Simulation summary

Task: estimate the a mean-field microkinetic model on rev-vdW-DF2 (worse than guessing on published processes) result for thermal ALD of MoSi2 on Si-terminated tetragonal MoSi2(112) from MoH2Cp2, then SiCl4, then H2 (doses: 10 Pa for 2 s then 100 Pa for 10 s then 100 Pa for 10 s, with 5 s purges) (remark: this model missed its lab check; growth from the precursor alone may be false; the model has no sink for the precursor's carbon, so any that stays limits growth; no growth of MoSi2, with solid SiC favoured; that may be false, as this functional puts deposition too far uphill).
Answer: net number of Mo atoms deposited per unit area per cycle at 200 °C 0.00 atoms/nm², net number of Si atoms deposited per unit area per cycle at 200 °C 0.00 atoms/nm², net number of Mo atoms deposited per unit area per cycle at 300 °C 0.00 atoms/nm² and net number of Si atoms deposited per unit area per cycle at 300 °C 0.00 atoms/nm²

Task: estimate the RPBE ΔSCF on r2SCAN+rVV10 geometries result for a surface Co atom (bonded to 9 Co, and to O of the adsorbate; 0.1 Å above the adsorbate-free surface's top heavy atom; one of 3 alike) beside adsorbed atomic O on pristine Co(0001) (coverage 1.19 per nm²) (remark: its calibration, in a metal, may not carry over; about the mean of a spin-split line).
Answer: Co 2p3/2 XPS peak position on a Fermi-referenced binding-energy scale calibrated with one measured line 778.31 eV

Task: estimate the ωB97M(2)//ωB97M-V result for the gas-phase reaction WO2(OtBu)2 → WO2(OH)(OtBu) + Me2C=CH2 (remark: not checked against measurements).
Answer: one-step activation enthalpy at 298 K 182.3 kJ/mol

Task: estimate the LDA on r2SCAN+rVV10 geometries result for a substrate-free film of 10 cation layers cut parallel to (001) from crystalline GeO<sub>2</sub> of the α-PbO<sub>2</sub> structure type (Pbcn) (indexed on a 4.3 × 5.3 × 4.8 Å cell, bare) (remark: not checked against measurements).
Answer: surface energy γ (mean of both faces) 1.76 J/m², energy relative to bulk rutile (P42/mnm) 343.4 meV per cation, bulk energy of the corresponding polymorph with respect to rutile (P42/mnm) 91.3 meV per cation and magnitude of the vacuum-level offset between the two faces 0.00 eV